Simulation summary

r2SCAN meta-GGA predicts that monoclinic BaGaAl (C2) has an abs. cross section per particle volume (small sphere in water, 400–700 nm) of 13 μm²/μm³ and an abs. cross section per particle volume (small sphere in water, 700–1350 nm) of 5.8 μm²/μm³.
r2SCAN meta-GGA predicts that tetragonal LaY2GaC (P4/mmm) has a nearest-neighbour Y–C distance of 2.45 Å, a nearest-neighbour La–C distance of 2.57 Å and a nearest-neighbour La–Ga distance of 3.47 Å.
r2SCAN meta-GGA gives the 121Sb Mössbauer spectrum of Zr2OsPdSb2 (I-42d) an isomeric shift of Sb referred to InSb of 2.51 mm/s, a Sb Mössbauer quadrupole coupling constant e²qQ of 1.24 mm/s, a Sb-site Vzz of -2.82 ×10²¹ V/m² and an asymmetry parameter η of the Sb EFG tensor of 0.86.
r2SCAN+rVV10 gives monoclinic Mg3(TeO3)2Cl2 (C2/m) a Te-site Vzz of -46.4 ×10²¹ V/m², an asymmetry parameter η of the Te EFG tensor of 0.16, a Cl-site Vzz of -1.85 ×10²¹ V/m², an asymmetry parameter η of the Cl EFG tensor of 0.51, a magnitude of CQ(Cl) of 3.66 MHz and a highest NQR transition frequency for Cl of 1.91 MHz.
r2SCAN meta-GGA predicts that AgAu3Zn6 (P21/m) has an electron occupation of the 4d subshell per silver atom of 9.9, an occupied Ag 4d band center relative to the Fermi level of -5.39 eV, an electron occupation of the 5d subshell per gold atom of 9.8, an occupied Au 5d band center relative to the Fermi level of -5.18 eV, an electron occupation of the 3d subshell per zinc atom of 10 and an occupied Zn 3d band center relative to the Fermi level of -7.88 eV.
r2SCAN meta-GGA gives orthorhombic SrLuCuSe3 (Cmcm) a bulk modulus B0 of 54 GPa.
r2SCAN meta-GGA gives tetragonal ZrPt2 (I4/mmm) an absorptive part of the interband relative permittivity at 0.5 eV of 24, an absorptive part of the interband relative permittivity at 0.75 eV of 20, an absorptive part of the interband relative permittivity at 1 eV of 22, an absorptive part of the interband relative permittivity at 1.25 eV of 26, an absorptive part of the interband relative permittivity at 1.5 eV of 21 and an absorptive part of the interband relative permittivity at 2 eV of 12.
r2SCAN meta-GGA predicts that cubic Mn3AlC (Pm-3m) has a calculated band gap of 0.00 eV.
r2SCAN+rVV10 gives cubic Cs2HgSiCl6 (Fm-3m) a mean atomic volume of 30.5 Å³/atom.
r2SCAN+rVV10 predicts that tetragonal InAlBi2 (I-42d) has a modulus of elasticity in shear of 20.9 GPa, an elastic modulus (E) of 53.8 GPa, a Poisson ratio of 0.29, a volumetric mass density of 6.70 g/cm3, a bulk modulus of 41.9 GPa and an elastic anisotropy (universal index) of 0.60.
r2SCAN+rVV10 shifted to the HSE06 gap gives AgBSe2 (Cm) a calculated onset–gap separation (E_onset − E_gap) of 0.01 eV, a direct absorption edge (α = 10 μm⁻¹) of 3.03 eV, an α_direct at λ = 589 nm of 4.3 per μm and a theoretical maximum power conversion efficiency of a 0.5 μm thick solar cell from direct absorption of 24.9 %.
r2SCAN meta-GGA predicts that orthorhombic BaZn3Al2 (Cmcm) has a lightness (L*) of 85, an a* of -1, a b* coordinate in CIELAB colour space of 1 and a chroma C* of 1.
r2SCAN+U gives monoclinic RbCe2Br6 (C2/c) an energy offset ΔE to the next same-spin valence band of 0.00 eV.
r2SCAN meta-GGA predicts that ZrNb(PO4)3 (R3c) has a magnitude of CQ(Nb) of 2.54 MHz, a highest NQR transition frequency for Nb of 0.424 MHz, a P-site Vzz of -2.23 ×10²¹ V/m² and an asymmetry parameter η of the P EFG tensor of 0.46.
r2SCAN shifted to the HSE06 gap gives rhombohedral LaGaO3 (R-3c) a long-wavelength refractive index of 2.07, a high-frequency dielectric constant ε∞ of 4.27, a refractive index at a wavelength of 589 nm of 2.10, an optical anisotropy Δn in the long-wavelength limit of 0.046, a refractive-index anisotropy at 589 nm of 0.048 and an Abbe number Vd of 43.
r2SCAN+U gives triclinic Na2CoU2(C2O4)6·4H2O (P-1) an unsigned on-site spin magnetic moment (Co, w/ SOC) of 2.65 μB, an unsigned on-site spin magnetic moment (U, w/ SOC) of 1.65 μB and a total spin moment (SOC included) of 6.81 μB per formula unit.
r2SCAN meta-GGA predicts that tetragonal TiAl2Ge (I4/mmm) has a bulk modulus B0 of 119 GPa.
r2SCAN meta-GGA predicts that the 193Ir Mössbauer spectrum of RuIr (Pmmn) has an isomer shift at Ir nuclei with respect to a metallic Ir absorber of 0.54 mm/s.
r2SCAN meta-GGA predicts that Heusler ScNi2In has an electron occupation of the 5p subshell per indium atom of 2.7 and an occupied In 5p band center relative to the Fermi level of -3.08 eV.
r2SCAN meta-GGA predicts that rhombohedral K6InSn2 (R-3m) has a plasma frequency of 2.09 eV, a Fermi-surface rms average of vF of 4.68 ×10⁵ m/s, an electrical resistivity times electron MFP of 56.2 ×10⁻¹⁶ Ω m², a smallest principal plasma frequency of 1.07 eV, a largest principal plasma frequency of 3.29 eV and a resistivity × MFP along the best axis of 25.1 ×10⁻¹⁶ Ω m².
r2SCAN meta-GGA gives LiB(OH)4 (Pbca) a Li-site Vzz of -0.113 ×10²¹ V/m², an asymmetry parameter η of the Li EFG tensor of 0.62, a magnitude of CQ(Li) of 0.110 MHz, a highest NQR transition frequency for Li of 0.058 MHz, a B-site Vzz of 0.23 ×10²¹ V/m² and an asymmetry parameter η of the B EFG tensor of 0.58.
r2SCAN meta-GGA predicts that tetragonal SrRuRhP2 (I-4m2) has an unscreened plasma energy of the conduction electrons of 3.64 eV, a lowest principal unscreened plasma frequency of 2.40 eV, a lowest plasmon energy ħω_pl of 17.71 eV, a total solar absorptance of an opaque surface of 55 %, a VLT (10 nm film) of 33 % and a spectral extent of optical hyperbolicity of 0.00 eV.
r2SCAN+rVV10 shifted to the HSE06 gap gives monoclinic CuSiF6·4H2O (P21/c) a long-wavelength refractive index of 1.42, a high-frequency dielectric constant ε∞ of 2.02, a refractive index at a wavelength of 589 nm of 1.43, an optical anisotropy Δn in the long-wavelength limit of 0.054, a refractive-index anisotropy at 589 nm of 0.056 and an Abbe number Vd of 110.
r2SCAN shifted to the HSE06 gap predicts that monoclinic EuSc3(BO3)4 (C2/c) has a long-wavelength refractive index of 1.84, a high-frequency dielectric constant ε∞ of 3.38, a refractive index at a wavelength of 589 nm of 1.95, an optical anisotropy Δn in the long-wavelength limit of 0.145, a refractive-index anisotropy at 589 nm of 0.262 and a direct absorption edge (α = 1 μm⁻¹) of 2.52 eV.
r2SCAN meta-GGA gives monoclinic HfTaNb4 (C2/m) a N(EF) with SOC of 1.57 per eV per atom and a cohesive energy per atom with spin-orbit coupling (SOC) of 6.46 eV/atom.
r2SCAN+rVV10 predicts that orthorhombic KH2SCl (Pmma) has a Cl-site Vzz of 0.87 ×10²¹ V/m², an asymmetry parameter η of the Cl EFG tensor of 0.58, a magnitude of CQ(Cl) of 1.71 MHz and a highest NQR transition frequency for Cl of 0.901 MHz.
r2SCAN meta-GGA gives orthorhombic MgGa3Al (Cmce) a minimum Ga–Ga interatomic distance of 2.58 Å, a nearest-neighbour Ga–Al distance of 2.63 Å and a nearest-neighbour Mg–Ga distance of 2.81 Å.
r2SCAN meta-GGA predicts that rhombohedral Sc2IrAl3 (R-3m) has an electronic DOS at the Fermi energy of 0.62 per eV per atom.
r2SCAN meta-GGA gives cubic VCoIrZn (F-43m) a bulk modulus B0 of 225 GPa.
r2SCAN+U+rVV10 gives monoclinic Rb3PbCr2Br9 (Cm) a conduction-band effective mass at 20° from [10−1] of 0.59 m_e, an effective mass of electrons along the crystallographic b axis of 0.60 m_e and an effective mass of electrons in the [101] direction of 4.0 m_e.
HSE06 hybrid DFT gives monoclinic PbCdMn2Br8 (P2/m) a calculated band gap of 3.36 eV.
r2SCAN+rVV10 predicts that Na2AgCaBr5 (Cmc21) has a calculated minimum direct band gap of 3.28 eV.